DFT results

We ran DFT-r2SCAN on NiBeSi [P42/mmc, #131] and found that its theoretical band gap is 0.00 eV.

When MgSeO4 [Imma] is calculated with G0W0 with spin-orbit coupling, the theoretical band gap is 6.77 eV.